Formula	Symmetry	Case	Theory	Remark	Substitution energy [eV]
ordered Ga0.5Al0.5As	P3m1	Pb(Al) (site 3 of 3), 1 of 12 replaced	DFT (PBE)	doubtful: it includes the strain energy of another functional's geometry	2.01
Al4Hf2C5	C2/m	Mo(Hf), 1 of 6 replaced	SevenNet-0 (machine-learned potential)	-	2.46
β-Ti3Au	Pm-3n	Cu(Au), 1 of 8 replaced	PET-OMat-S (machine-learned potential)	-	1.32
rock-salt yttrium antimonide	-	La(Y), 1 of 16 replaced	PET-MAD-S 1.6 (machine-learned potential)	-	-0.12
PbMnI4	R-3m	Br(I) (next to 3 Mn), 1 of 16 replaced	DFT-LDA	doubtful: it includes the strain energy of another functional's geometry	-0.34
PtPdSi	C2/m	In substituting for Pd, 1 in 8	DFT (PBE)	doubtful: it includes the strain energy of another functional's geometry	2.36
GaAlAsSb	R3m	Pb substituting for Al, 1 in 7	MACE-MPA-0 (machine-learned potential)	-	1.03
TiMoS4	P-6m2	P(S) (next to 3 Ti), 1 of 16 replaced	r²SCAN+D3(BJ)	-	2.45